DFT results

| formula | space group | theory | calculated band gap [eV] |
|---|---|---|---|
| CdCs2Se2 | Ibam | HSE06 | 2.9 |